When Ga₄AgAu₃Ba₂ (C222) is calculated with r²SCAN, the DOS within ~0.4 eV of EF is 0.512 states/eV per atom.
When a neutral carbon-site vacancy (V_C) (site 5 of 6) in TiNb₂Ta₃C₆ (P1) (24-atom cell) is calculated with r²SCAN, the DOS within ~0.4 eV of EF is 0.315 states/eV per atom.
When Mo substituting for Zr (3-fold site) in Zr3C2Sn (P63/mmc) (1 in 18) is calculated with GGA-PBEsol, the DOS within ~0.4 eV of EF is 0.339 states/eV per atom.
When a neutral sulfur-site vacancy (V_S) (site 1 of 3) in Pt₂TiS₃Se₃ (Cm) (27-atom cell, from the pure elements) is calculated with rVV10, the E_form is 1.54 eV.
When a neutral copper-on-silver antisite defect (Cu_Ag) in Al₉CuAg₂ (P3̄) (36-atom cell, from the pure elements) is calculated with GGA-PBEsol, the E_form is -0.20 eV.
When Ni₂Hf₃Si₄ (C2/m) is calculated with r²SCAN, the DOS within ~0.2 eV of EF is 0.317 states/eV per atom.
We ran PBEsol+DMFT on zinc on the manganese site (Zn_Mn) in Al₂Ir₂FeMnHf₂ (P4̄m2) (1 in 4) and found that its largest lasting magnetic moment of any d shell in the paramagnetic regime is 2.665 μB and its max. instantaneous d moment is 3.010 μB.
We ran GGA-PBEsol on a (010)-oriented BiCuCa surface (Pnma) (4.6 Å film) and found that its nearest-neighbor distance averaged over all atoms is 2.673 angstrom, its height difference between the highest and lowest nuclei in the film is 2.792 angstrom and its minimum atomic pair distance r_min is 2.543 angstrom.
We ran HSE on scandium on the indium site (Sc_In) in InAgSe₂ (R3̄m) (1 in 7) (remark: doubtful: it includes the strain energy of another functional's geometry) and found that its energy of substitution is -3.22 eV.
When a neutral Si vacancy (site 1 of 8) in SnSi8C (Cm) (30-atom cell, from the pure elements) is calculated with PET-MAD-S 1.6 (machine-learned potential), the E_form is 1.18 eV.
When a (001)-oriented AlIn₂ surface (C2/c) (6.7 Å film) is calculated with HISS (remark: doubtful: it includes the strain energy of another functional's geometry), the γ_surf is 0.53 J/m^2.
We ran LDA on hafnium on the tungsten site (Hf_W) (site 2 of 2) in Mo₃W₄C₇ (P6̄m2) (25% Hf) and found that its DOS within ~0.4 eV of EF is 0.335 states/eV per atom.
When neutral interstitial magnesium (Mgᵢ) in BiPd₅Mg (P4/mmm) (28-atom cell, from the pure elements) is calculated with TM (remark: doubtful: it includes the strain energy of another functional's geometry), the E_form is -1.89 eV.
We ran GAM on a (110)-oriented Al₃PdCo₂ surface (P4/mmm) (4.0 Å film) (remark: doubtful: it includes the strain energy of another functional's geometry) and found that its γ_surf is 2.29 J/m^2.
When Zn substituting for In in a sheet of In2Po5 (1 in 10) is calculated with r2SCAN+D3(BJ) (remark: doubtful), the net magnetic moment of the simulation cell (spin only) is 0.499 μB and the largest local spin magnetic moment μ_spin is 0.074 μB.
We ran r²SCAN on a (100)-oriented InPtMg surface (I4mm) (5.2 Å film) and found that its DOS within ~0.2 eV of EF is 0.373 states/eV per atom.
When a (112̄0)-oriented ReBaF₆ surface (R3̄m) (11.2 Å film) is calculated with HISS, the electron affinity is 3.09 eV.
We ran GGA-PBEsol on a neutral titanium-on-niobium antisite defect (Ti_Nb) (next to 4 Nb and 10 Ti) in Mo₂Nb₅Ti₅ (C2/m) (36-atom cell) and found that its DOS within ~0.4 eV of EF is 1.461 states/eV per atom.
When a (100)-oriented Ga₂Au₂Y surface (I4/mmm) (6.0 Å film) is calculated with r2SCAN+SOC, the DOS within ~0.2 eV of EF is 0.598 states/eV per atom.
We ran r²SCAN on a neutral copper-site vacancy (V_Cu) in Cu₂BeCl₄ (I4̄2m) (35-atom cell) and found that its average outward movement of the atoms coordinating the defect site is -0.018 angstrom and its largest displacement of a host atom is 0.103 angstrom.
We ran r²SCAN on a (101̄0)-oriented AgBa₂ surface (P3̄m1) (8.2 Å film) and found that its γ_surf is 0.42 J/m^2.
When AgSbHF5 (I4mm) is calculated with r²SCAN, the orientationally averaged effective hole mass (harmonic average) is 1.452 mₑ.
When barium on the francium site (Ba_Fr) in Cu₃Na₂FrP₂ (R3̄m) (1 in 4) is calculated with GGA-PBEsol, the energy of substitution is -0.89 eV.
We ran GGA-PBEsol on V6CrMo4In (Imm2) and found that its mean atomic volume is 14.1 Å³/atom.
We ran r²SCAN on niobium on the titanium site (Nb_Ti) (site 1 of 3) in Al₈TaTi₃ (Amm2) (1 in 9) and found that its energy of substitution is 0.21 eV.
When a (010)-oriented CuAg₅ surface (Cm) (8.5 Å film) is calculated with r²SCAN, the γ_surf is 1.10 J/m^2.
When a neutral P vacancy in GaBNP (Pmc21) (32-atom cell) is calculated with LDA, the calculated widest DOS gap near the Fermi level EF is 0.567 eV and the calculated E_gap (HOMO-LUMO) is 0.000 eV.
When the (001) surface of In3Te (Pnma) (9.7 Å film) is calculated with WC, the electron work function is 3.95 eV.
When aluminum on the gallium site (Al_Ga) (site 2 of 3) in Ga₈NiMg₂ (Cmmm) (1 in 24) is calculated with HISS, the DOS within ~0.4 eV of EF is 0.287 states/eV per atom.
When a (010)-oriented Rh₆Mg₅Te surface (Cmmm) (19.7 Å film) is calculated with r²SCAN, the electron work function is 4.21 eV.
We ran r²SCAN on Bi substituting for Ge in a sheet of Ge2AlTaO6 (1 in 6) and found that its energy of substitution is 2.07 eV.
We ran HSE on a (101̄0)-oriented Al₃RhRu₂ surface (P3̄m1) (7.3 Å film) and found that its DOS within ~0.2 eV of EF is 0.324 states/eV per atom.